crystal; symmetry; case; method; remark; result
orthorhombic F5O3V4; Imm2; substitutional Zr on the vanadium site (next to 3 F and 3 O), 1 in 12; r2SCAN meta-GGA; -; "net spin moment of the cell 26 μB; largest spin moment on one atom 2.166 μB"
BaLa4FeCu4O13; P4/m; neutral O vacancy (next to 2 Fe), 46-atom cell; SOGGA; doubtful; net spin moment of the cell 7.208 μB